1. amorphous InGaZnO4 of low density (5.53 g/cm³), metal atom (of those within 4 Å) whose 1s level changes most at an O vacancy (charge +2): r2SCAN ΔSCF (remark: not checked against measurements; a learned potential made the glass; some sites include a lasting rearrangement of the glass) dispersion (1 s.d.) of gallium 2p core-level shifts among the 10 such sites occupied by gallium 0.34 eV, dispersion (1 s.d.) of indium 3d core-level shifts among the 14 such sites occupied by indium 0.27 eV, dispersion (1 s.d.) of zinc 2p core-level shifts among the 8 such sites occupied by zinc 0.21 eV